{"formula": "clean TiN(100) surface", "case": "C atom (bonded to H, C and N; 4.3 Å above the adsorbate-free surface's top heavy atom) of intact adsorbed imidazole, θ = 0.86 nm⁻²", "xc": "r²SCAN on r²SCAN+rVV10 geometries", "remark": "the hole is probably overscreened in this small cell; a charge-transfer final state, so the main line may lie higher", "Q_Bader of C (final state, incl. core-hole charge) [e]": -0.81, "number of electrons gained by the adsorbate on core-hole formation from Bader analysis, which overestimates the charge transfer": 0.96}
{"formula": "bare Mo(110) surface", "case": "C atom (bonded to 3 H and Pt) of intact adsorbed Pt(MeCp)Me3, θ = 0.89 nm⁻²", "xc": "r²SCAN on r²SCAN+rVV10 geometries", "remark": "partly dissociated, with a bond stretched by over 18%", "Bader atomic charge q(C) in the electronic ground state [e]": -0.14, "Q_Bader of C (final state, incl. core-hole charge) [e]": -1.08, "number of electrons gained by the adsorbate on core-hole formation from Bader analysis, which overestimates the charge transfer": 0.79}
{"formula": "silanol-terminated SiO2 (α-cristobalite, (101) face) with 4.9 single ≡Si–OH sites per nm²", "case": "C atom (in C9H23HfN3; bonded to 2 H, N and C; one of 2 alike) of the adsorbed product of the step O-Hf(NEtMe)3* + H → O-Hf(NEtMe)2(NMeCHMe)* + H2 (earlier: Hf(NEtMe)4 binds at O-H and loses NEtMe as HNEtMe), θ = 0.61 nm⁻²", "xc": "r²SCAN on r²SCAN+rVV10 geometries", "remark": "the product may have lower forms", "Bader atomic charge q(C) in the electronic ground state [e]": 0.46, "Q_Bader of C (final state, incl. core-hole charge) [e]": -0.72, "number of electrons gained by the adsorbate on core-hole formation from Bader analysis, which overestimates the charge transfer": 0.07, "CLS_max − CLS_min for C 1s over like atoms (initial state) [eV]": 0.20}
{"formula": "TiAl", "sg": "P4/mmm", "case": "C migration by the interstitial mechanism, at the highest saddle for diffusion within the (001) plane, C next to 2 Al and 2 Ti", "xc": "r²SCAN", "remark": "run without spin, though r2SCAN would give the crystal moments", "net Bader charge of carbon [e]": -2.59, "QTAIM atomic basin volume of C [Å³]": 15.7}
{"formula": "a-InGaZnO4 (6.9 OH/nm²)", "case": "C atom (in C2H5Zn; bonded to 2 H, C and Zn) of the adsorbed product of the step O-H* + ZnEt2 → O-ZnEt* + C2H6, θ = 0.86 nm⁻²", "xc": "r²SCAN on r²SCAN+rVV10 geometries", "remark": "one small patch, and a learned potential made the glass; the surface is metastable, as it has a lower form; the product may have lower forms", "Bader atomic charge q(C) in the electronic ground state [e]": -0.26, "Q_Bader of C (final state, incl. core-hole charge) [e]": -1.12, "number of electrons gained by the adsorbate on core-hole formation from Bader analysis, which overestimates the charge transfer": 0.18}
{"formula": "bare Ru(0001) surface", "case": "C atom (bonded to H, N and 2 C; C-N 1.44 Å, C-C 1.52 Å) of intact adsorbed SiH3(NiPr2), θ = 0.99 nm⁻²", "xc": "r²SCAN on r²SCAN+rVV10 geometries", "remark": "at best metastable, as a reacted form is lower", "Bader atomic charge q(C) in the electronic ground state [e]": 0.45, "Q_Bader of C (final state, incl. core-hole charge) [e]": -0.68, "number of electrons gained by the adsorbate on core-hole formation from Bader analysis, which overestimates the charge transfer": 0.50}
{"formula": "hydroxylated (-111) face of monoclinic-phase HfO2 bearing 2.3 terminal and 2.3 bridging OH groups per square nanometer", "case": "C atom (in C6H15O3Si; bonded to 2 H, O and C; one of 3 alike) of the adsorbed product of the step O-H* + Si(OEt)4 → O-Si(OEt)3* + EtOH, θ = 0.76 nm⁻²", "xc": "r²SCAN on r²SCAN+rVV10 geometries", "remark": "the product may have lower forms", "Bader atomic charge q(C) in the electronic ground state [e]": 0.51, "Q_Bader of C (final state, incl. core-hole charge) [e]": -0.58, "number of electrons gained by the adsorbate on core-hole formation from Bader analysis, which overestimates the charge transfer": 0.15, "CLS_max − CLS_min for C 1s over like atoms (initial state) [eV]": 0.33}
{"formula": "Si0.5Ge0.5(100)-p(2×2) (clean, asymmetric-dimer model)", "case": "C atom (bonded to 2 O and C) of intact adsorbed acetic acid, θ = 0.82 nm⁻²", "xc": "r²SCAN on r²SCAN+rVV10 geometries", "remark": "one random arrangement of the alloy", "Bader atomic charge q(C) in the electronic ground state [e]": 1.55}
{"formula": "clean NiAl(110) surface", "case": "C atom (bonded to 3 H and C; one of 3 alike) of intact adsorbed AlEt3, θ = 1.08 nm⁻²", "xc": "r²SCAN on r²SCAN+rVV10 geometries", "Bader atomic charge q(C) in the electronic ground state [e]": 0.03, "CLS_max − CLS_min for C 1s over like atoms (initial state) [eV]": 0.37}
{"formula": "amorphous Al2O3 with 7.2 OH per nm²", "case": "C atom (in CH3Cl2Si; bonded to 3 H and Si) of reacted SiMeCl3 (split into CH3Cl2Si (on O) and Cl (with no bond to the surface)), coverage 0.90 per nm²", "xc": "r²SCAN on r²SCAN+rVV10 geometries", "remark": "one small patch, and a learned potential made the glass; the surface is metastable, as it has a lower form; other products may be lower", "Bader atomic charge q(C) in the electronic ground state [e]": -0.82, "Q_Bader of C (final state, incl. core-hole charge) [e]": -1.42, "number of electrons gained by the adsorbate on core-hole formation from Bader analysis, which overestimates the charge transfer": 0.09}
{"formula": "beta-Ga2O3", "case": "C-N pair (C_O–N_O), charge -1, on the O site with 3 Ga at 1.84 to 1.94 Å, atom: C with 1 N at 1.56 Å and 3 Ga at 1.93 to 1.97 Å, part of the defect", "xc": "r²SCAN", "ground-state q_Bader(C) [e]": -0.84}
{"formula": "excess carbon atom in a-W2N", "case": "in one cell, at the highest saddle of the easiest endless path, with nearby atoms W 2.04, W 2.05, W 2.09, W 2.13, W 2.50 Å away", "xc": "r²SCAN", "remark": "a learned potential made the glass", "QTAIM charge on C [e]": -1.40, "approximate partial molar volume of carbon (per atom) [Å³]": 7.2, "largest displacement magnitude among host atoms (on W) [Å]": 0.66}
{"formula": "clean NiSi(010) slab (Miller indices referred to the Pnma cell with b shortest)", "case": "C atom (bonded to H and 2 C, and to Ni of the surface; one of 2 alike) of intact adsorbed benzene, θ = 0.89 nm⁻²", "xc": "r²SCAN on r²SCAN+rVV10 geometries", "remark": "the thin slab distorts; the surface is metastable, as it has a lower form", "Bader atomic charge q(C) in the electronic ground state [e]": -0.12, "Q_Bader of C (final state, incl. core-hole charge) [e]": -1.22, "number of electrons gained by the adsorbate on core-hole formation from Bader analysis, which overestimates the charge transfer": 0.78}
{"formula": "bare C54-TiSi2(001)", "case": "C atom (bonded to 2 O and C, and to Si of the surface) of intact adsorbed EtCOOH, coverage 0.64 per nm²", "xc": "r²SCAN on r²SCAN+rVV10 geometries", "remark": "the thin slab distorts; the surface is metastable, as it has a lower form; a bond of the surface opens", "Bader atomic charge q(C) in the electronic ground state [e]": 0.37, "Q_Bader of C (final state, incl. core-hole charge) [e]": -0.28, "number of electrons gained by the adsorbate on core-hole formation from Bader analysis, which overestimates the charge transfer": 0.49}
{"formula": "clean MgO(100) surface", "case": "C atom (bonded to O and W; one of 5 alike) of intact adsorbed W(CO)6, θ = 0.71 nm⁻²", "xc": "r²SCAN on r²SCAN+rVV10 geometries", "Bader atomic charge q(C) in the electronic ground state [e]": 0.74, "Q_Bader of C (final state, incl. core-hole charge) [e]": 0.17, "number of electrons gained by the adsorbate on core-hole formation from Bader analysis, which overestimates the charge transfer": 0.16, "CLS_max − CLS_min for C 1s over like atoms (initial state) [eV]": 0.36}
{"formula": "beta-Si3N4", "sg": "P63/m", "case": "C on N's site next to C on Si's site, charge -1, on the N site with 3 Si at 1.73 to 1.74 Å, atom: C with 1 C at 1.37 Å and 2 N at 1.46 Å, part of the defect", "xc": "r²SCAN", "ground-state q_Bader(C) [e]": 0.63}